Computed values

La2Ru2Al2B (I4/mmm) by PBEsol → E_form -0.51 eV per atom
LiZrPt2 (Fm-3m) by r2SCAN → E_form -0.95 eV per atom